We ran r²SCAN+rVV10 on the band of the O-H stretch of hydrogen-bonded OH bonded to Si (the higher in wavenumber of 2 such; one mode per cell) at the reacting site before the step (O)2Hf(NEtMe)2* + H2O → (O)2Hf(NEtMe)(OH)* + HNEtMe (earlier: Hf(NEtMe)4 binds at O-H and loses NEtMe as HNEtMe, then the grafted group loses NEtMe as HNEtMe to another O-H) on amorphous SiO2 with 4.1 OH per nm² (1.5 nm² cell) (remark: not checked against measurements; one small patch, and a learned potential made the glass) and found that its surface-normal component of the infrared intensity per cell is 2.2 km/mol.